compound  symmetry  functional  result
Mg3Zn2CdTe6  Cm  PBEsol  average distance d_avg from Cd to the 4 nearest atoms 2.827 Å; average distance d_avg from Zn to the 4 nearest atoms 2.655 Å
Cd1 Hg1 Mg1 Te3  C222  r²SCAN  average distance d_avg from Cd to the 4 nearest atoms 2.839 Å